Calculated properties

## PbFCl in P63/mmc, -0.5% uniaxial strain along [0001]
PBE results
remark: without LO-TO splitting
maximum zone-center phonon frequency (no LO-TO splitting): 237 cm^-1